First-principles data

Mn₄PAs₃ in Pm, no. 6 by r2SCAN => D(E) averaged from about 0.2 eV below to about 0.2 eV above E_F 0.494 states/eV per atom, spin polarization near the Fermi level -9.58 %, largest single-site spin moment (m_max) 2.297 Bohr magnetons
RbKIn₂P₂O in I4mm, no. 107 by PBEsol => D(E) averaged from about 0.2 eV below to about 0.2 eV above E_F 0.389 states/eV per atom
ZrPt₆Cu in P4/mmm, no. 123, pressure: 16 GPa by r2SCAN+rVV10 => D(E) averaged from about 0.2 eV below to about 0.2 eV above E_F 0.763 states/eV per atom
V5Al2C3 in R-3m, +3% shear strain between [1-100] and [11-20] by PBEsol => D(E) averaged from about 0.2 eV below to about 0.2 eV above E_F 0.506 states/eV per atom, energy relative to the unstrained structure 4.714 meV/atom, τ 4.599 GPa
Fe₂VCSn in P4/mmm, no. 123 by WC (remark: not the ground state) => D(E) averaged from about 0.2 eV below to about 0.2 eV above E_F 0.932 states/eV per atom, spin polarization near the Fermi level -28.79 %, largest single-site spin moment (m_max) 1.770 Bohr magnetons
HfWN in P4/nmm, no. 129 by LDA => D(E) averaged from about 0.2 eV below to about 0.2 eV above E_F 0.400 states/eV per atom
CrRuFeGa in F4̄3m, no. 216 by r2SCAN => D(E) averaged from about 0.2 eV below to about 0.2 eV above E_F 0.772 states/eV per atom, avg. Fermi velocity v_F 2.124 10⁵ m/s, spin polarization near the Fermi level -32.31 %, largest single-site spin moment (m_max) 2.384 Bohr magnetons
BaSrScHfO₆ in F4̄3m, no. 216 by r2SCAN => D(E) averaged from about 0.2 eV below to about 0.2 eV above E_F 0.675 states/eV per atom, polycrystalline shear modulus in the Voigt-Reuss-Hill approximation 82.54 GPa, Young's modulus (Voigt–Reuss–Hill average) 208.4 GPa, single-crystal elastic constant C11 291.1 GPa, single-crystal elastic constant C12 73.92 GPa, single-crystal elastic constant C44 68.62 GPa